Calculated properties

When NaRaP (P63/mmc) is calculated with the relaxation of a second structure type (r2SCAN), the calculated functional's gap in the half-Heusler form is 1.00 eV.